DFT results

According to HSE06 hybrid DFT, Ag2 Se1 Si1 Te2(010) surface (Cmc21, No. 36) (7.4 Å thick film) has an electron affinity of 3.82 eV.